Task: estimate the r2SCAN with half a core hole result for an O atom (of a hydroxyl; neighbours Zn at 1.95 Å (which has 4 O), Zn at 1.95 Å (4 O), Zn at 2.35 Å (4 O); H at 0.970 Å; 0.97 Å from the defect) at interstitial H (charge +1; as a hydroxyl; nearest metals Zn at 2.3 Å, Zn at 2.4 Å, Zn at 2.5 Å, Zn at 2.8 Å and Zn at 3.2 Å) in amorphous gallium-zinc oxide (1:1 Ga:Zn) (1 eV broadening, energy scale calibrated to ZnO's measured peak) (remark: such values missed their lab check; a learned potential made the glass).
Answer: onset of the O K-edge absorption (where the cross-section reaches 0.25 Mb) 534.21 eV, centroid of the O K-edge absorption (over 528 to 548 eV) 540.06 eV, peak energy of the O K-edge absorption (1st of 3 peaks) 537.3 eV, peak energy of the O K-edge absorption (2nd of 3 peaks) 544.3 eV and peak energy of the O K-edge absorption (3rd of 3 peaks) 547.1 eV

Q: What does LAK with a full core hole on r2SCAN geometries give for an O atom (neighbours Ga at 1.84 Å (which has 4 O), In at 2.12 Å (5 O), In at 2.12 Å (5 O)) in a-InGaZnO$_{4}$ at a low density of 4.75 g/cm³ (defect-free, quenched sample 5, 1 eV broadening, energy scale calibrated to ZnO's measured peak) (remark: such values missed their lab check; a learned potential made the glass)?
A: The onset of the O K-edge absorption (where the cross-section reaches 0.25 Mb) is 532.03 eV, the centroid of the O K-edge absorption (over 528 to 548 eV) is 538.19 eV and the peak energy of the O K-edge absorption (the only peak) is 535.9 eV.

Task: estimate the r2SCAN with a full core hole result for an O atom (neighbours Zn at 1.95 Å (which has 4 O), Zn at 1.97 Å (4 O), In at 2.13 Å (6 O), In at 2.21 Å (6 O)) in amorphous 2:1:1 indium-gallium-zinc oxide (defect-free, quenched sample 5, 1 eV broadening, energy scale calibrated to ZnO's measured peak) (remark: such values missed their lab check; a learned potential made the glass).
Answer: onset of the O K-edge absorption (where the cross-section reaches 0.25 Mb) 532.23 eV, centroid of the O K-edge absorption (over 528 to 548 eV) 538.33 eV, peak energy of the O K-edge absorption (1st of 2 peaks) 534.5 eV and peak energy of the O K-edge absorption (2nd of 2 peaks) 538.2 eV

Task: estimate the LAK with a full core hole on r2SCAN geometries result for an O atom (neighbours Ga at 1.88 Å (which has 5 O), Ga at 2.01 Å (5 O), Ga at 2.03 Å (5 O), Zn at 2.18 Å (5 O)) in amorphous 1:3:2 indium-gallium-zinc oxide (defect-free, quenched sample 7, 1 eV broadening, energy scale calibrated to ZnO's measured peak) (remark: such values missed their lab check; a learned potential made the glass).
Answer: onset of the O K-edge absorption (where the cross-section reaches 0.25 Mb) 532.72 eV, centroid of the O K-edge absorption (over 528 to 548 eV) 539.00 eV, peak energy of the O K-edge absorption (1st of 2 peaks) 534.5 eV and peak energy of the O K-edge absorption (2nd of 2 peaks) 540.2 eV

Task: estimate the r2SCAN with half a core hole result for the O atom (of those within 4 Å) whose 1s level changes most at an O vacancy (charge +2) in amorphous 10:1:1 indium-gallium-zinc oxide (remark: such values missed their lab check; a learned potential made the glass; some sites aren't minima in HSE06; some sites include a lasting rearrangement of the glass).
Answer: onset of the O K-edge absorption (where the cross-section reaches 0.25 Mb, with 1 eV broadening, calibrated to ZnO's measured peak, mean over 33 sites) 531.10 eV, onset of the O K-edge absorption (where the cross-section reaches 0.25 Mb, with 1 eV broadening, calibrated to ZnO's measured peak, lowest of 33 sites) 530.19 eV, onset of the O K-edge absorption (where the cross-section reaches 0.25 Mb, with 1 eV broadening, calibrated to ZnO's measured peak, highest of 33 sites) 532.00 eV, scatter (1σ) of the onset of the O K-edge absorption (over 33 sites) 0.43 eV, onset of the O K-edge absorption (where the cross-section reaches 0.25 Mb, with 1 eV broadening, calibrated to ZnO's measured peak, mean over the 3 sites where it's bonded to 2 In, 1 Ga and 1 Zn) 531.69 eV and onset of the O K-edge absorption (where the cross-section reaches 0.25 Mb, with 1 eV broadening, calibrated to ZnO's measured peak, mean over the 6 sites where it's bonded to 3 In) 530.73 eV

Task: estimate the LAK with a full core hole on r2SCAN geometries result for an O atom (neighbours Zn at 1.90 Å (which has 4 O), In at 2.10 Å (5 O), In at 2.15 Å (6 O)) in amorphous indium-zinc oxide (2:1 In:Zn) (defect-free, quenched sample 2, 1 eV broadening, energy scale calibrated to ZnO's measured peak) (remark: such values missed their lab check; a learned potential made the glass).
Answer: onset of the O K-edge absorption (where the cross-section reaches 0.25 Mb) 531.33 eV, centroid of the O K-edge absorption (over 528 to 548 eV) 537.91 eV, peak energy of the O K-edge absorption (1st of 2 peaks) 534.0 eV and peak energy of the O K-edge absorption (2nd of 2 peaks) 537.7 eV

Task: estimate the r2SCAN with a full core hole result for an O atom (neighbours Ga at 1.97 Å (which has 4 O), Zn at 1.97 Å (4 O), Zn at 2.10 Å (4 O), Zn at 2.11 Å (4 O); 3.89 Å from the defect) at an O vacancy (charge 0; the missing O was bonded to 3 Ga; nearest metals Ga at 1.6 Å, Ga at 1.7 Å, Zn at 3.4 Å, Zn at 3.4 Å and Ga at 3.5 Å) in amorphous gallium-zinc oxide (2:1 Ga:Zn) (1 eV broadening, energy scale calibrated to ZnO's measured peak) (remark: such values missed their lab check; a learned potential made the glass; includes a lasting rearrangement of the glass).
Answer: onset of the O K-edge absorption (where the cross-section reaches 0.25 Mb) 532.49 eV, centroid of the O K-edge absorption (over 528 to 548 eV) 538.42 eV, peak energy of the O K-edge absorption (1st of 2 peaks) 534.1 eV and peak energy of the O K-edge absorption (2nd of 2 peaks) 545.5 eV

Task: estimate the LAK with a full core hole on r2SCAN geometries result for an O atom (neighbours Ga at 1.86 Å (which has 4 O), Ga at 1.90 Å (5 O), Ga at 2.02 Å (6 O)) in amorphous Ga$_{2}$O$_{3}$ (defect-free, quenched sample 8, 1 eV broadening, energy scale calibrated to ZnO's measured peak) (remark: such values missed their lab check; a learned potential made the glass).
Answer: onset of the O K-edge absorption (where the cross-section reaches 0.25 Mb) 532.81 eV, centroid of the O K-edge absorption (over 528 to 548 eV) 538.60 eV, peak energy of the O K-edge absorption (1st of 3 peaks) 535.2 eV, peak energy of the O K-edge absorption (2nd of 3 peaks) 538.0 eV and peak energy of the O K-edge absorption (3rd of 3 peaks) 545.3 eV

Q: What does LAK with a full core hole on r2SCAN geometries give for a random O atom in amorphous 3:1:1 indium-gallium-zinc oxide (defect-free) (remark: such values missed their lab check; a learned potential made the glass)?
A: The onset of the O K-edge absorption (where the cross-section reaches 0.25 Mb, with 1 eV broadening, calibrated to ZnO's measured peak, mean over the 5 sites where it's bonded to 2 In and 2 Zn) is 531.66 eV, the onset of the O K-edge absorption (where the cross-section reaches 0.25 Mb, with 1 eV broadening, calibrated to ZnO's measured peak, mean over the 9 sites where it's bonded to 3 In) is 531.19 eV, the onset of the O K-edge absorption (where the cross-section reaches 0.25 Mb, with 1 eV broadening, calibrated to ZnO's measured peak, mean over the 9 sites where it's bonded to 3 In and 1 Ga) is 531.96 eV, the onset of the O K-edge absorption (where the cross-section reaches 0.25 Mb, with 1 eV broadening, calibrated to ZnO's measured peak, mean over the 5 sites where it's bonded to 3 In and 1 Zn) is 531.82 eV, the onset of the O K-edge absorption (where the cross-section reaches 0.25 Mb, with 1 eV broadening, calibrated to ZnO's measured peak, mean over the 6 sites where it's bonded to 4 In) is 531.55 eV and the centroid of the O K-edge absorption (over 528 to 548 eV, with 1 eV broadening, calibrated to ZnO's measured peak, mean over 64 sites) is 538.38 eV.

Task: estimate the r2SCAN with a full core hole result for the mean spectrum of 8 random O atoms in amorphous indium-gallium oxide (1:5 In:Ga) (defect-free, quenched sample 4, 1 eV broadening, energy scale calibrated to ZnO's measured peak) (remark: such values missed their lab check; a learned potential made the glass).
Answer: onset of the O K-edge absorption (where the cross-section reaches 0.25 Mb) 532.61 eV, centroid of the O K-edge absorption (over 528 to 548 eV) 538.96 eV, peak energy of the O K-edge absorption (1st of 2 peaks) 534.4 eV and peak energy of the O K-edge absorption (2nd of 2 peaks) 539.8 eV

Task: estimate the r2SCAN with a full core hole result for an O atom (neighbours In at 2.06 Å (which has 5 O), In at 2.15 Å (6 O), In at 2.28 Å (6 O), In at 2.42 Å (6 O)) in amorphous indium-gallium oxide (2:1 In:Ga) (defect-free, quenched sample 8, 1 eV broadening, energy scale calibrated to ZnO's measured peak) (remark: such values missed their lab check; a learned potential made the glass).
Answer: onset of the O K-edge absorption (where the cross-section reaches 0.25 Mb) 531.51 eV, centroid of the O K-edge absorption (over 528 to 548 eV) 538.12 eV, peak energy of the O K-edge absorption (1st of 4 peaks) 533.1 eV, peak energy of the O K-edge absorption (2nd of 4 peaks) 535.8 eV, peak energy of the O K-edge absorption (3rd of 4 peaks) 538.8 eV and peak energy of the O K-edge absorption (4th of 4 peaks) 541.2 eV

Q: What does LAK with a full core hole on r2SCAN geometries give for an O atom (neighbours Zn at 1.92 Å (which has 3 O), Ga at 2.10 Å (5 O), In at 2.10 Å (5 O), In at 2.58 Å (6 O); 3.3 Å from the defect) at an O vacancy (charge 0; the missing O was bonded to 1 In, 1 Ga and 1 Zn; nearest metals Ga at 1.5 Å, In at 1.7 Å, Zn at 2.3 Å, In at 3.2 Å and Zn at 3.4 Å) in amorphous In-Ga-Zn oxide (In:Ga:Zn = 4:2:3) (1 eV broadening, energy scale calibrated to ZnO's measured peak) (remark: such values missed their lab check; a learned potential made the glass)?
A: The onset of the O K-edge absorption (where the cross-section reaches 0.25 Mb) is 531.53 eV, the centroid of the O K-edge absorption (over 528 to 548 eV) is 538.15 eV, the peak energy of the O K-edge absorption (1st of 3 peaks) is 533.0 eV, the peak energy of the O K-edge absorption (2nd of 3 peaks) is 536.2 eV and the peak energy of the O K-edge absorption (3rd of 3 peaks) is 540.3 eV.

Q: What does LAK with a full core hole on r2SCAN geometries give for an O atom (neighbours Ga at 1.85 Å (which has 4 O), Zn at 1.97 Å (4 O), Zn at 2.10 Å (4 O), In at 2.24 Å (6 O); 3.59 Å from the defect) at an O vacancy (charge 0; the missing O was bonded to 2 In and 2 Zn; nearest metals In at 1.8 Å, In at 1.9 Å, Zn at 2.0 Å, Zn at 2.6 Å and Ga at 3.7 Å) in amorphous In-Ga-Zn oxide (In:Ga:Zn = 5:1:6) (1 eV broadening, energy scale calibrated to ZnO's measured peak) (remark: such values missed their lab check; a learned potential made the glass)?
A: The onset of the O K-edge absorption (where the cross-section reaches 0.25 Mb) is 532.46 eV, the centroid of the O K-edge absorption (over 528 to 548 eV) is 538.56 eV, the peak energy of the O K-edge absorption (1st of 2 peaks) is 535.7 eV and the peak energy of the O K-edge absorption (2nd of 2 peaks) is 537.8 eV.

Q: What does LAK with a full core hole on r2SCAN geometries give for an O atom (neighbours Ga at 1.91 Å (which has 5 O), Ga at 1.92 Å (5 O), Zn at 2.02 Å (5 O); 2.94 Å from the defect) at an O vacancy (charge 0; the missing O was bonded to 2 Ga and 2 Zn; nearest metals Ga at 1.5 Å, Ga at 1.7 Å, Zn at 2.5 Å, Zn at 2.6 Å and Ga at 3.3 Å) in amorphous gallium-zinc oxide (5:1 Ga:Zn) (1 eV broadening, energy scale calibrated to ZnO's measured peak) (remark: such values missed their lab check; a learned potential made the glass)?
A: The onset of the O K-edge absorption (where the cross-section reaches 0.25 Mb) is 531.89 eV, the centroid of the O K-edge absorption (over 528 to 548 eV) is 538.89 eV, the peak energy of the O K-edge absorption (1st of 3 peaks) is 534.9 eV, the peak energy of the O K-edge absorption (2nd of 3 peaks) is 539.7 eV and the peak energy of the O K-edge absorption (3rd of 3 peaks) is 542.1 eV.

Task: estimate the LAK with a full core hole on r2SCAN geometries result for an O atom (neighbours In at 2.06 Å (which has 5 O), In at 2.14 Å (5 O), In at 2.36 Å (6 O), In at 2.42 Å (6 O); 3.62 Å from the defect) at an O vacancy (charge +2; the missing O was bonded to 4 In; nearest metals In at 2.1 Å, In at 2.2 Å, In at 2.4 Å, In at 2.6 Å and In at 3.5 Å) in amorphous indium-gallium oxide (3:1 In:Ga) (1 eV broadening, energy scale calibrated to ZnO's measured peak) (remark: such values missed their lab check; a learned potential made the glass; the structure isn't a minimum in HSE06).
Answer: onset of the O K-edge absorption (where the cross-section reaches 0.25 Mb) 531.36 eV, centroid of the O K-edge absorption (over 528 to 548 eV) 538.10 eV, peak energy of the O K-edge absorption (1st of 4 peaks) 533.1 eV, peak energy of the O K-edge absorption (2nd of 4 peaks) 536.1 eV, peak energy of the O K-edge absorption (3rd of 4 peaks) 538.8 eV and peak energy of the O K-edge absorption (4th of 4 peaks) 545.6 eV

Q: What does LAK with a full core hole on r2SCAN geometries give for an O atom (neighbours Ga at 1.87 Å (which has 4 O), Ga at 1.92 Å (5 O), Ga at 1.94 Å (4 O), In at 2.62 Å (6 O)) in amorphous 1:4:1 indium-gallium-zinc oxide (defect-free, quenched sample 2, 1 eV broadening, energy scale calibrated to ZnO's measured peak) (remark: such values missed their lab check; a learned potential made the glass)?
A: The onset of the O K-edge absorption (where the cross-section reaches 0.25 Mb) is 533.30 eV, the centroid of the O K-edge absorption (over 528 to 548 eV) is 538.59 eV, the peak energy of the O K-edge absorption (1st of 2 peaks) is 535.0 eV and the peak energy of the O K-edge absorption (2nd of 2 peaks) is 537.6 eV.